Simulation summary

[r2SCAN+rVV10] hydroxylated monoclinic ZrO2(-111) surface (4.5 bridging OH/nm²), surface Zr atom (bonded to 6 O, and to N of the adsorbate; 1.5 Å below the adsorbate-free surface's top heavy atom) beside the adsorbed product of the step O-Zr(NMe2)3* → O-Zr(NMe2)(NMeCH2)* + HNMe2 (earlier: Zr(NMe2)4 binds at O-H and loses NMe2 as HNMe2), areal coverage of 0.75 per square nanometer (remark: the product may have lower forms): shortest bond length Zr-O = 2.05 Å, longest bond length Zr-O = 2.33 Å, bond length Zr-N (to the adsorbate) = 2.58 Å